Simulation summary

[PBEsol] TaCoSi [F-43m], Mo replacing Ta (MoTa), substituted fraction x = 1/8: energy of substitution = 1.45 eV
[BLYP] LiScIrSb [F-43m], (1 1 0) surface, 11.3 Å thick film (remark: doubtful: it includes the strain energy of another functional's geometry): specific surface energy = 0.57 J m-2
[MS1] CaGa₃Al [I4mm], neutral Ga-on-Al antisite (GaAl), 25 atoms per supercell, pure elements as reference (remark: doubtful: it includes the strain energy of another functional's geometry): formation enthalpy = -0.29 eV
[PBEsol] ScTi3 [P63/mmc], neutral Sc vacancy, 24-atom cell, Ti-rich: formation enthalpy = 3.07 eV